compound & symmetry & method & remark & ΔE (vs. Cm phase) [meV per atom] \\
\hline
ZnMgO$_2$ & P3m1 & MACE-MPA-0 (machine-learned potential) & - & -1.47 \\
NbTaK$_2$O$_6$ & Fm-3m & MACE-MPA-0 (machine-learned potential) & - & 2.30 \\
CrB-type ZrCu & - & EAM (force field) & - & 0.000 \\
GeRh$_2$SiSr & I4mm & vdW-DF-cx & doubtful: it includes the strain energy of another functional's geometry & -4.50 \\